First-principles data

PBEsol gives neutral V_Pb (next to 3 S, 2 Se and 1 Te) in Pb₈S₅SeTe₂ (space group #10) (32-atom cell, from the pure elements) an energy of formation of 2.19 eV. r2SCAN+SOC predicts that neutral V_C (next to 3 Nb and 1 Si) in NbTi₂Si₂C₅ (space group #156) (30-atom cell, from the pure elements) has an energy of formation of 0.92 eV. LDA predicts that neutral V_Te (4-fold site) in Sc₃Te₄ (space group #55) (28-atom cell, Sc-rich) (remark: doubtful: it includes the strain energy of another functional's geometry) has an energy of formation of 1.65 eV. r2SCAN gives a neutral N vacancy in Co3CuN (space group Pm-3m) (35-atom cell, from the pure elements) an energy of formation of 0.92 eV.